formula	case	method	remark	quadrupole coupling C_Q of ¹⁷O [MHz]	field-gradient asymmetry η
amorphous InGaZnO4 of low density (5.53 g/cm³)	O atom (bonded to 2 In and 3 Zn; to 1 In and 3 Zn without the defect; 3.58 Å from the defect) at interstitial H (charge +1; as a hydroxyl; nearest metals In at 2.5 Å, Zn at 2.6 Å, In at 2.6 Å, Zn at 2.7 Å and Ga at 2.9 Å)	r2SCAN	such values missed their lab check; a learned potential made the glass; includes a lasting rearrangement of the glass	-2.17	0.48